[r²SCAN] Hf4IrAu [P4/mmm]: formation energy per atom = -0.6 eV/atom
[r2SCAN+rVV10] Y6Sb2TeSe3 [C2/m, #12]: formation energy per atom = -1.8 eV/atom
[r²SCAN] Rh4V3Ge [P21, #4]: formation energy per atom = -0.5 eV/atom
[r2SCAN+rVV10] UPb2Li3Se6 [C2/m, #12]: formation energy per atom = -1.2 eV/atom